Simulation summary

InAlN₂ in R3m, biaxially strained by +1.5% in the (10-10) plane by PBEsol -> mean atomic volume 13.1 Å³/atom
AgSnGaF₆ in P3, biaxially strained by +1.5% in the (0001) plane by BEEF-vdW -> mean atomic volume 16.3 Å³/atom
Sr₂SnO₄ in Cmce, at 10 GPa by r2SCAN -> mean atomic volume 13.9 Å³/atom
YMoO₃ in Pnma, uniaxial strain ε = -1.2% along [001] by HSE06 (remark: not the ground state) -> mean atomic volume 12.1 Å³/atom
In₂AlAs₃ in P-3m1 by r2SCAN -> mean atomic volume 21.4 Å³/atom
Ta₂NbPt₃Al₆ in Cmmm by r2SCAN -> mean atomic volume 15.5 Å³/atom
TaIr₂Cu in I4/mmm, biaxially strained by -0.8% in the (001) plane by BLYP -> mean atomic volume 15.5 Å³/atom
Ti2NbCoIr2Al6 in Amm2 by r2SCAN -> mean atomic volume 14.5 Å³/atom